{"formula": "potassium tantalum bromide K2TaBr6", "sg": "Fm-3m, No. 225", "xc": "PET-MAD-S 1.6 (machine-learned potential)", "shear modulus (Hill average) [GPa]": 7.45, "Young's modulus (Hill average) [GPa]": 19.17, "elastic constant C11 [GPa]": 20.87, "elastic constant C12 [GPa]": 12.08, "elastic constant C44 [GPa]": 10.60, "Poisson's ratio (Hill average)": 0.287}
{"formula": "Cd3Sn2Se2Te3", "sg": "C2/m, No. 12", "case": "-0.75% biaxial strain parallel to (001)", "xc": "PBEsol", "density of states within about 0.2 eV of the Fermi level [states/eV per atom]": 0.179, "energy relative to the unstrained cell [meV/atom]": 0.831, "mean in-plane stress, positive in tension [GPa]": -0.633}
{"formula": "CdZnSeTe", "sg": "R3m", "xc": "PET-OMat-S+D3(BJ) (machine-learned potential)", "lowest optical phonon at the zone centre (negative if imaginary) [cm⁻¹]": 31.31}
{"formula": "lanthanum nickel oxide La2NiO4", "sg": "I4/mmm, No. 139", "case": "sheared by +5.4% between the [100] and [001] axes", "xc": "PBEsol+DMFT", "remark": "not the ground state", "largest lasting moment of a d shell in the paramagnet [μB]": 1.825, "largest instantaneous moment of a d shell [μB]": 1.880}
{"formula": "Sb4Se3", "sg": "R-3m, No. 166", "case": "+1.5% biaxial strain parallel to (0001)", "xc": "HSE06+D3(BJ)", "energy relative to the unstrained cell [meV/atom]": 3.324, "mean in-plane stress, positive in tension [GPa]": 1.376}
{"formula": "LaHfPO6", "sg": "P312", "case": "on the lattice of LaHfSbO6", "xc": "r²SCAN", "mean distance to the nearest neighbour [Å]": 1.910, "mean distance from the P site to its 6 nearest neighbours [Å]": 1.780}
{"formula": "calcium iridium oxide CaIrO3", "sg": "P6322, No. 182", "case": "pressure: 6 GPa", "xc": "PBEsol", "density of states within about 0.2 eV of the Fermi level [states/eV per atom]": 0.516}
{"formula": "hexagonal SrNiO3", "case": "pressure: 9 GPa", "xc": "GW (G0W0@HSE06)", "remark": "doubtful: the differences between the cells may be largely numerical noise or rounding", "calculated smallest direct gap [eV]": 3.891, "median energy of the optical transitions [eV]": 6.373}
{"formula": "C11H15CuCl2N2O2", "sg": "P1, No. 1", "xc": "mBJ", "calculated band gap [eV]": 0.97}
{"formula": "zirconium niobium silicide Zr3Nb5Si8", "sg": "Pm, No. 6", "xc": "PBEsol", "volume [Å³/atom]": 15.9}
{"formula": "intermetallic Pt2Cu2Ga", "sg": "R-3m, No. 166", "xc": "PBEsol", "lowest optical phonon at the zone centre (negative if imaginary) [cm⁻¹]": 49.84}
{"formula": "Cd4SSe2Te", "sg": "Pmm2", "case": "at 2 GPa", "xc": "r²SCAN", "volume [Å³/atom]": 28.4}
{"formula": "copper indium gallium sulfide Cu2InGaS4", "sg": "I-42m, No. 121", "case": "pressure: 4.5 GPa", "xc": "PBEsol", "hole mass (harmonic mean over directions) [m_e]": 0.258}
{"formula": "KPH", "sg": "P1", "xc": "HSE06", "calculated smallest direct gap [eV]": 2.867}
{"formula": "rhombohedral TbOF", "xc": "PBEsol", "volume [Å³/atom]": 13.3}
{"formula": "V2W2Mo3", "sg": "C2/m", "case": "-1.5% biaxial strain in the (001) plane", "xc": "PBEsol", "energy relative to the unstrained cell [meV/atom]": 10.29, "mean in-plane stress, positive in tension [GPa]": -7.483}